Simulation summary

With r²SCAN+D4, we obtain for CuAg2C3N3Se2S [Cm] (remark: doubtful: it includes the strain energy of another functional's geometry) an energy of mixing from CuAg2C3N3S3 and CuAg2C3N3Se3 in the Cm structure of 0.829 meV/atom.